Calculated properties

Within GFN1-xTB (tight binding), TiO2 in No. 154 (-1.5% biaxial strain in the (0001) plane) is found to have an average electron effective mass of 2.20 mₑ. In the lab, unstrained TiO2 (anatase, I41/amd) shows an electron mass of 1 m_e (single crystal).

AgLiCl2 in No. 166 was studied in DFT-LDA, where its average electron effective mass equals 0.36 mₑ.

Within PBE+D3, BiSrSbO6 in No. 149 (at 5 GPa) is found to have an average electron effective mass of 0.41 mₑ.

Al2GaInO6 in No. 146 (-2.4% biaxial strain in the (0001) plane) was studied in DFT-LDA, where its average electron effective mass equals 0.35 mₑ.

Within r²SCAN, Al2O3 in R3m (-3% biaxial strain in the (0001) plane) is found to have an average electron effective mass of 0.41 mₑ.

Ti3GeO8 in No. 3 (on the lattice of Sn3GeO8) was studied in GGA-PBEsol, where its average electron effective mass equals 1.43 mₑ.

monoclinic ZrO2 was studied in AM05, where its average electron effective mass equals 1.32 mₑ.

Within PBE+D4, rock-salt LiCl (+4.5% biaxial strain in the (110) plane, other dimensions held) is found to have an average electron effective mass of 0.46 mₑ.

CdSnO3 in C2/m (+1% biaxial strain in the (010) plane) was studied in DFT-LDA, where its average electron effective mass equals 0.12 mₑ.

Within r2SCAN+D3(BJ), BrF3 in Cmc21 (+1% biaxial strain in the (001) plane, other dimensions held) is found to have an average electron effective mass of 1.49 mₑ.

SnSi7C8 in No. 8 was studied in LAK (remark: doubtful), where its average electron effective mass equals 0.37 mₑ.

Within GGA-PBEsol, ZnCdMg2Se4 in No. 12 (remark: doubtful) is found to have an average electron effective mass of 0.23 mₑ.

Within DFT-LDA, WMoS2Se2 in P-6m2 (+0.75% uniaxial strain along [1-100]) (remark: doubtful) is found to have an average electron effective mass of 0.50 mₑ.

Within GGA-PBEsol, Mg4Cd3S4Se3 in No. 160 is found to have an average electron effective mass of 0.17 mₑ.

Within SCAN, InSc3N4 in No. 11 (-0.75% uniaxial strain along [100]) is found to have an average electron effective mass of 0.47 mₑ.

Zn6K2O7 in No. 136 (+1.5% biaxial strain in the (100) plane) was studied in r²SCAN, where its average electron effective mass equals 0.26 mₑ.

PtZrS4 in No. 10 (+1.5% biaxial strain in the (100) plane) was studied in rev-vdW-DF2, where its average electron effective mass equals 0.44 mₑ.

Within PBE+rVV10L, MoZrLi2O6 in No. 146 (remark: doubtful) is found to have an average electron effective mass of 1.40 mₑ.

Within PBE+D3(BJ), SmSI-type HfNCl is found to have an average electron effective mass of 0.96 mₑ.

Cu2InAlO4 in P-31m was studied in revPBE+D3, where its average electron effective mass equals 0.50 mₑ.

AlIn3Sc3N7 in No. 8 was studied in GGA-PBEsol (remark: doubtful), where its average electron effective mass equals 0.48 mₑ.

Ge5Si3 in No. 160 (+0.75% uniaxial strain along [0001]) was studied in LAK, where its average electron effective mass equals 0.18 mₑ.

paraelectric NbLiO3 in No. 167 (+3% uniaxial strain along [1-100]) was studied in optB88-vdW (remark: doubtful), where its average electron effective mass equals 0.58 mₑ.

YNaSeTe in No. 160 was studied in GGA-PBE, where its average electron effective mass equals 0.51 mₑ.

LuSi2NbO8 in No. 119 was studied in GGA-PBE (remark: doubtful), where its average electron effective mass equals 2.16 mₑ.

LaBiGa2O6 in P-3m1 was studied in vdW-DF2, where its average electron effective mass equals 0.58 mₑ.

β-tridymite SiO2 in P63/mmc was studied in mBJ, where its average electron effective mass equals 0.57 mₑ. Measurements on SiO2 (amorphous) find an electron mass of 0.5 m_e (film, tunnelling effective mass, thermally grown thin oxide, Fowler-Nordheim tunnelling).

Within rev-vdW-DF2, hexagonal BN (at 4.5 GPa) is found to have an average electron effective mass of 0.41 mₑ.

Cd10SSe9 in No. 8 (+4.5% shear strain between [010] and [100]) was studied in optB88-vdW, where its average electron effective mass equals 0.06 mₑ.

Within GLLB-SC, ZrCoBi in F-43m (+1.5% biaxial strain in the (110) plane) (remark: doubtful) is found to have an average electron effective mass of 1.36 mₑ.

MoW3O12 in No. 8 (-2.4% uniaxial strain along [100]) was studied in r²SCAN (remark: doubtful), where its average electron effective mass equals 0.39 mₑ.

Within RPBE+D3, InKP2S7 in No. 5 (remark: doubtful) is found to have an average electron effective mass of 1.48 mₑ.